First-principles data

Compound	System	Method	Remark	Bader charge of the Ga atom [e]	Total Bader charge of the ligands [e]	Outward displacement of the Ga atom [Å]	Length of the Ga atom's shortest bond to the surface [Å]	Number of the Ga atom's remaining bonds to the surface
GaN(0001), with three Cl for every four top Ga atoms	top Ga atom (originally bonded to 3 N and 2 Cl) carrying 2 OCH3 (the surface has 2 Cl fewer), 1.05 nm² cell	r2SCAN+rVV10	a state may be metastable; the polar slab has an unscreened field	1.75	-1.28	-0.02	1.94	3
GaF3(01-12) (5-fold-coordinated site)	top Ga atom (originally bonded to 5 F) carrying 2 dmae (the surface has 2 F fewer; dmae = 2-dimethylaminoethoxide), surface area of 2.01 nm² per cell	r2SCAN+rVV10	a state may be metastable	2.13	-0.81	0.17	1.83	3